First-principles data

r2SCAN+SOC run on Ag2Lu (P6/mmm) finished: DOS within ~0.2 eV of EF = 0.597 states/eV per atom, average Fermi velocity = 6.060 10⁵ m/s